r2SCAN + spin-orbit coupling run on LiRaP in Pnma finished: hole-band spin splitting = 0.00 meV, linear spin-splitting coefficient for holes = 0.00 eV Å, conduction-band spin splitting = 0.00 meV, SOC-induced spin-splitting parameter α (conduction band) = 0.00 eV Å
r2SCAN + spin-orbit coupling run on C11H8Cl2N2OZn in C2/c finished: hole-band spin splitting = 0.00 meV, linear spin-splitting coefficient for holes = 0.00 eV Å, conduction-band spin splitting = 0.00 meV, SOC-induced spin-splitting parameter α (conduction band) = 0.00 eV Å
r2SCAN + spin-orbit coupling run on Ba3AlN3 in P63/m finished: hole-band spin splitting = 0.00 meV, linear spin-splitting coefficient for holes = 0.00 eV Å, conduction-band spin splitting = 0.00 meV, SOC-induced spin-splitting parameter α (conduction band) = 0.00 eV Å
r2SCAN + spin-orbit coupling run on In5AgSe8 in P-42m, no. 111 finished: hole-band spin splitting = 0.00 meV, conduction-band spin splitting = 0.00 meV, SOC-induced spin-splitting parameter α (conduction band) = 0.06 eV Å